First-principles data

orthorhombic PtRh₂Ni₃Al₆ [Pmm2], +4.5% biaxial (100) strain at constant perpendicular cell length by PBE -> density of states within about 0.4 eV of the Fermi level 0.454 states/eV per atom
tetragonal Al₅PAs₄ [I4̄], (001)-plane biaxial strain: -4.5% by PBE -> lowest optical phonon at the zone centre (negative if imaginary) 111.2 cm⁻¹